Computed values

r²SCAN gives NaTlO2 [R-3m] an enthalpy of formation of -1.22 eV atom⁻¹.
r2SCAN+U gives Rb2Mn3O4 [C2/c] an enthalpy of formation of -1.79 eV atom⁻¹.
r²SCAN predicts that Ni3FeS4 [C2/m] has an enthalpy of formation of -0.47 eV atom⁻¹.
r²SCAN gives Sc2Te3 [Fddd] (NM calculation) an enthalpy of formation of -1.44 eV atom⁻¹.
r2SCAN+rVV10 predicts that La3SnS6 [Cmc21] has an enthalpy of formation of -1.98 eV atom⁻¹.
r²SCAN predicts that Ba(ClO3)2·H2O [C2/c] has an enthalpy of formation of -0.92 eV atom⁻¹. Experiment gives it a formation enthalpy of -1066.5 kJ/mol for Ba(ClO3)2(H2O) (298 K).
r2SCAN+rVV10 gives Cs2WSe4 [Pnma] an enthalpy of formation of -1.04 eV atom⁻¹.
r²SCAN predicts that TiMoN2 [Pmmn] has an enthalpy of formation of -1.19 eV atom⁻¹.
r²SCAN predicts that TaNb2C2 [R-3m] has an enthalpy of formation of -0.65 eV atom⁻¹.
r²SCAN predicts that Co4Pt3 [I4/mmm] has an enthalpy of formation of -0.06 eV atom⁻¹.
r²SCAN predicts that Ag2HgSnSeS3 [Cm] has an enthalpy of formation of -0.30 eV atom⁻¹.
revTPSS gives CaCu5-type YCu5 [P6/mmm] an enthalpy of formation of -0.17 eV atom⁻¹.
r²SCAN predicts that BaCuN [C2/c] has an enthalpy of formation of -0.49 eV atom⁻¹.
r2SCAN+rVV10 predicts that Li(NH3)BH4 [P212121] has an enthalpy of formation of -0.40 eV atom⁻¹.
r²SCAN predicts that CaRu2B2 [Fddd] (no spin) has an enthalpy of formation of -0.41 eV atom⁻¹.
r²SCAN predicts that berlinite (AlPO4) [P3121] has an enthalpy of formation of -2.86 eV atom⁻¹. Measurements on AlPO4 (P3121) find a formation enthalpy of -1733.4 kJ/mol (berlinite, 298.15 K).
r²SCAN gives LiNb2O5 [Cmcm] an enthalpy of formation of -2.76 eV atom⁻¹.
r2SCAN+rVV10 gives liberite (Li2BeSiO4) an enthalpy of formation of -2.87 eV atom⁻¹.
revTPSS predicts that Fe5B2 [Cmmm] has an enthalpy of formation of -0.24 eV atom⁻¹.
r²SCAN gives Y5GeSe4 [I4/m] an enthalpy of formation of -1.91 eV atom⁻¹.
r2SCAN+U predicts that RbV4O8 [C2/m] has an enthalpy of formation of -2.48 eV atom⁻¹.
r2SCAN+U+rVV10 predicts that FeTe3O7Cl [P21/c] has an enthalpy of formation of -1.24 eV atom⁻¹.
r2SCAN+U gives Mn2SiO4 olivine an enthalpy of formation of -2.53 eV atom⁻¹. In experiments on Mn2SiO4 (Pnma), the formation enthalpy is -1730.5 kJ/mol (298 K).
r2SCAN+rVV10 predicts that BaZnOSe [Cmcm] has an enthalpy of formation of -2.02 eV atom⁻¹.
r²SCAN gives FeNi9Ga2 [P4/mmm] an enthalpy of formation of -0.23 eV atom⁻¹.
r²SCAN predicts that GeSiO4 [C2221] has an enthalpy of formation of -2.37 eV atom⁻¹.
r²SCAN gives BaSr2O3 [Immm] an enthalpy of formation of -2.88 eV atom⁻¹.
r²SCAN predicts that Nb3Te4 [P63/m] has an enthalpy of formation of -0.56 eV atom⁻¹.
r²SCAN gives ZnNi2O4 [I41/a] an enthalpy of formation of -1.28 eV atom⁻¹.
r²SCAN predicts that Fe2Co3 [I4/mmm] has an enthalpy of formation of -0.18 eV atom⁻¹.
r²SCAN gives La3YO6 [Ia-3] an enthalpy of formation of -3.71 eV atom⁻¹.
r²SCAN predicts that FePt2 [I4/mmm] has an enthalpy of formation of -0.31 eV atom⁻¹.